Calculated properties

At the r²SCAN+U level, monoclinic nickel metavanadate (NiV₂O₆) (C2/c, No. 15) shows a compression modulus of 71 GPa.